r2SCAN predicts that an extra Hf atom in amorphous MoN (relaxed from the largest voids, mean over sites) (remark: a learned potential made the glass) has an atoms-in-molecules (AIM) charge on Hf in its relaxed site of 2.18 e, a V_Bader(Hf) at the energy minimum of 10.9 Å³, a μ(Hf) at the equilibrium site of 0 μB and a d_NN of Hf at its relaxed site of 2.07 Å.